First-principles data

Crystal & Space group & System & Theory & Remark & Work function [eV] \\
\hline
Co2Ga2Sn & P-3m1 & (0001) surface, 4.9 Å film & LDA & - & 5.00 \\
Ti3RhZn2(110) & #99 & thickness t = 8.8 Å & r2SCAN+D3(BJ) & - & 4.55 \\
AuAg5(10-10) & #189 & thickness t = 12.9 Å & HSE06 & - & 4.09 \\
V7W6(10-11) & #166 & thickness t = 8.4 Å & HSE06 & - & 4.27 \\
TiMo2 & - & (110) film, about 11 Å thick, with Al for the outermost Ti & optB88-vdW & - & 4.55 \\
PtAu4(101) & #87 & thickness t = 10.3 Å & r2SCAN & - & 5.20 \\
Ti3Nb2Ru5(110) & #123 & thickness t = 8.7 Å & HSE06 & - & 4.59 \\
Hf4CuZn3 & P4/mmm & (110) surface, 4.6 Å film & BEEF-vdW & - & 4.11 \\
Po & Pm-3m & (111) surface, 11.4 Å film & HSE12s & doubtful & 5.39 \\
ScIrSn(10-10) & #189 & thickness t = 19.5 Å & vdW-DF-cx & - & 3.79 \\
Ti2Si(100) & #140 & thickness t = 6.1 Å & HSE06 & - & 2.83 \\
GeSbTe3 & R3m & sheet, 3 layers & LDA & doubtful & 4.98 \\
ScTi2N3 & Immm & (010) surface, 8.6 Å film & LDA & - & 3.04 \\
CaLaCo4P4 & P4/mmm & (101) surface, 3.5 Å film & PBEsol & - & 4.69 \\
Ni3GaTe2 & - & Sn substituting for Ga in a sheet, 25% Sn & r2SCAN & - & 4.37 \\
Hf3ZrTiSe10 & - & substitutional Sb impurity at the Se site (site 2 of 10) in a sheet, 1/20 substitution & PBEsol & doubtful: it relaxed to a cell whose proportions differ from the given one's by over 8% & 5.33 \\
Zr2NbRh(110) & #123 & thickness t = 11.6 Å & OFR2 & - & 3.92 \\
BaNi3(11-20) & #166 & thickness t = 8.1 Å & LDA & - & 2.51 \\
NiSiP2 & P3m1 & (11-20) surface, 6.9 Å film & r2SCAN & - & 5.35 \\
Ti2Sn3SSe9 & #8 & ultrathin sheet, 1-layer slab & HSE03 & doubtful & 6.04 \\
HfTiV2N4(11-20) & #160 & thickness t = 6.0 Å & MGGAC & - & 3.42 \\
Ag2In(101) & #141 & thickness t = 8.2 Å & r2SCAN & - & 4.28 \\
Hf3In4(110) & #127 & thickness t = 14.3 Å & r2SCAN+SOC & - & 4.15 \\
TaNb6Mo2(100) & #12 & thickness t = 19.5 Å & WC & - & 3.47 \\
Sr3Al2Sn4 & C2/m & (010) surface, 9.1 Å film & r2SCAN & - & 3.39 \\
WNi8 & I4/mmm & (001) surface, 7.1 Å film & r2SCAN & - & 4.90 \\
CaPtGe(001) & #14 & thickness t = 7.0 Å & HSE06 & - & 3.79 \\
NbW2Mo2S10 & - & neutral S vacancy defect (next to 2 Mo and 1 Nb) in a sheet, 30-atom host supercell & HLE17 & - & 6.98 \\
LaNi2Si2(100) & #129 & thickness t = 6.1 Å & PBEsol & - & 3.77 \\
Fe7Ni2 & - & (0001) slab, film thickness ~7 Å, {111}-oriented with respect to the parent cubic axes, Mn in place of the outermost Fe & PBEsol & - & 3.77 \\
Au2Cu3 & - & (001) slab, thickness ≈ 15 Å, Li substituted for the outermost Au & LDA & - & 2.61 \\
Ti4Ta2C5(110) & #12 & thickness t = 8.8 Å & AM05 & - & 2.39 \\